Simulation summary

## o-Hf0.5Zr0.5O2 (Pca2₁, polar) with 3.12% of O sites vacant and uncompensated, film orientation (001), 0% biaxial strain, Hf16Zr16O62 simulation cell, one quasi-random structure
r2SCAN+rVV10 results
remark: not checked against measurements
a: 5.247 Å
lattice parameter b: 5.041 Å
c-axis lattice constant: 5.044 Å

## otherwise clean Si0.5Ge0.5(001)(2×1) of an unrelaxed epilayer lattice-locked to silicon, −2.0% biaxial strain, reaction SiH2Cl* → SiHCl* + H* (decomposition of an adsorbed fragment; the group's H moves to a surface Si atom that is two bonds from its site, and its Si atom bonds to a surface Ge atom that is two bonds from its site) at the two atoms of one dimer (Si-SiH2Cl and Si-Cl), surface supercell of 2.36 nm²
r2SCAN+rVV10 results
remark: one random arrangement of the alloy; the saddle may be that of another motion
TS distance between the H and Si atoms that become bonded: 1.51 Å
TS distance between the Si and Ge atoms that become bonded: 4.79 Å
TS bond length of the Si–H bond that is cleaved: 3.10 Å
lower bound on the imaginary frequency of the transition state: 24 1/cm

## the aqueous cleavage of the Si-N bond of Si(OH)2-NH in the ring Si(OH)2NH(SiH2NH) (a cluster model of silicon nitride) by OH⁻, 3 further explicit waters, etchant at 1 mol/L, associative path
LC-ωPBE-D3(BJ)/SMD//B3LYP-D4 results
remark: this method missed its lab check; the change with temperature is unreliable; ωB97M-V's Si-N barriers are far below those from measured etch rates
log₁₀(k_TST/s⁻¹) per bond (80 °C, [etchant] = 1 M): 4.2

## TiSi2 (space group Cmcm), W incorporated on the Si sublattice (WSi), Si site, Wyckoff 4c, nearest neighbor Si, dNN = 2.38 Å
RPBE + defect scattering theory results
remark: not checked against measurements
Δρ0,avg/c in the dilute limit: 37.4 μΩ cm per at.%

## the gas-phase reaction Ru(CO)4(NCMe) → Ru(CO)4 + MeCN, NCMe: acetonitrile
a collision-limit estimate on PBE0-D3(BJ) results
remark: not checked against measurements
upper-bound log10 k(p→∞) at 200 °C, with k in s⁻¹: 8.3
upper-bound log10 k(p→∞) at 300 °C, with k in s⁻¹: 10.0
upper-bound log10 k(p→∞) at 400 °C, with k in s⁻¹: 11.2

## the reaction HN(CH3)2* → N(CH3)2* + H* on Ir(111)
optB88-vdW//rev-vdW-DF2 results
remark: the same calculation in rev-vdW-DF2 missed its lab check
ETS − EIS, with the adsorbed reactant as initial state: 1.13 eV
transition-state energy relative to the gas-phase reactant: -0.45 eV

## p-OSG (SiCOH) with 2 CH3 per 3 Si (cell composition Si27C18O45H54), reaction Si-CH3 + NH3 → Si-NH2 + CH4 of one molecule with one Si-CH3 bond, one bond chosen as representative, 1.83 Å long, coordination 3 O + 1 C at the attacked Si and 3 H + 1 Si at the leaving C, angles to the bond at that C 110°, 110°, 112°
r2SCAN+rVV10 results
remark: not checked against measurements; the glass is a bond-switching model
pre-reactive complex energy relative to the separated reactants (free molecule and empty glass): -0.33 eV

## single Be atom inserted into an amorphous SiCN:H network with 39 at.% H, charge: 0, configurational average over supercells
HSE06 on r2SCAN geometries results
remark: not checked against measurements; the glass is a bond-switching model; a lower path may be missing
effective migration barrier over 10 Å, measured from the lowest site: 3.75 eV

## zincblende GaAs, vacancy–O defect pair (VGa–OAs), charge 0, spin 1, about Cs symmetry, nucleus: As with 4 Ga at 2.45 to 2.48 Å, 4.11 Å from the atom with the most spin, mean of 2 alike
DD-PBE0 on HSE06 geometries results
remark: the isotropic part lacks core polarization
isotropic part of the ⁷⁵As hyperfine interaction: 6.00 MHz
b(⁷⁵As) (anisotropic hf term, A∥ = a + 2b): 8.53 MHz

## [PtCl(OH)3(H2O)2] in water, singlet state, octahedral geometry
ωB97M-V/SMD//B3LYP-D4 with no outer waters results
Wiberg index W_Pt–Cl: 0.45
lowest Pt–OH Wiberg bond index: 0.50
highest Wiberg bond index (WBI) between Pt and a hydroxide ligand: 0.61
Wiberg bond index for Pt–O(aqua): 0.27

## ZrO2 (polar orthorhombic Pca2₁) doped with La on 6.25% of the cation sublattice and charge-balanced by vacancies on 1.56% of O sites, unstressed, disorder represented by a single Zr30La2O63 quasirandom cell
r2SCAN+rVV10 results
remark: not checked against measurements
Hill average of the bulk modulus, KH: 196 GPa
shear modulus G (VRH): 97 GPa

## Sc/V co-substituted anatase TiO2 with 1 Sc and 1 V on the Ti sublattice per 16 f.u., most stable configuration found, fully relaxed cell, P1 symmetry, ideal anatase axes with a ≤ b
r2SCAN+rVV10 results
remark: this method missed its lab check; the cell is polar, so this may be a frozen ferroelectric's response
soft-mode frequency ωs in the a direction: 258 1/cm
wavenumber of the soft transverse optical phonon polarised along b: 243 1/cm
soft-mode frequency along the c axis: 332 1/cm
soft-mode dielectric strength normalised to the sum over all polar phonons (E ∥ a): 0.39
proportion of the ionic dielectric response along b arising from the soft phonon: 0.15
fractional soft-mode contribution to ε_ion along c: 0.21

## amorphous 3:1:1 indium-gallium-zinc oxide, O atom (bonded to 4 In; 2.76 Å from the defect) at interstitial H (charge -1; as H on metal; nearest metals In at 1.9 Å, In at 2.1 Å, In at 2.9 Å, In at 3.2 Å and In at 3.7 Å)
r2SCAN results
remark: not checked against measurements; a learned potential made the glass; usually not the lowest form at this charge; includes a lasting rearrangement of the glass; without the cell's charged background, about 0.2 eV higher per unit of positive charge; with the core hole its sign may differ
initial-state contribution to the O 1s binding energy shift from the average over O atoms in the defect-free film: 0.20 eV
O 1s BE shift (initial state only, same atom, defective minus pristine): -0.04 eV

## Si dangling bond bonded to two Si atoms and one Ge atom near the interface of a HfO2/SiO2 gate stack on strained Si0.5Ge0.5(001), Si0.5Ge0.5 at the in-plane lattice constant of Si, 0.6 Å into the Si0.5Ge0.5 from interface 1, the upper (001) face of Si0.5Ge0.5 against SiO2, Fermi level at the VBM of Si0.5Ge0.5, against H2 molecules
r2SCAN results
remark: one site in one model; not checked against measurements
E_f from the H-passivated site, q = +1: 1.49 eV
E_f from the H-passivated site, q = 0: 1.13 eV
E_f from the H-passivated site, q = -1: 1.23 eV

## gas-phase dissociative ionization e⁻ + SiHMeCl → SiHMe⁺ + Cl + 2 e⁻
PBE0-D3(BJ)//ωB97X-D3(BJ) results
remark: not checked against measurements
0 K thermochemical limit for the reaction: 12.10 eV

## bare Mo(110), reaction HfCp(OMe)3 → Hf(OMe)3* + C5H5* (HfCp(OMe)3 = (cyclopentadienyl)trimethoxohafnium), 1.12 nm² cell
RPBE//r2SCAN+rVV10 results
remark: not checked against measurements
ΔE_rxn (separated reactants → adsorbed products): -0.76 eV